First-principles data

Pt3Si (I4/mcm) by r2SCAN meta-GGA → optical reflectivity R at 450 nm 51 %, optical reflectivity R at 550 nm 56 %, optical reflectivity R at 633 nm 56 %, optical reflectivity R at 650 nm 56 %